PBEsol+D3(BJ) gives the (110) surface of rock-salt ZnO (space group Fm-3m) (7.6 Å film) a work function of 5.0 eV. As measured, ZnO (wurtzite, P63mc) has a work function of 4.5 eV (nominal, varies with doping and surface). PBEsol predicts that a (10-10) film of WMoGe2 (about 8 Å thick, with Si for the outermost Ge) has a work function of 4.6 eV.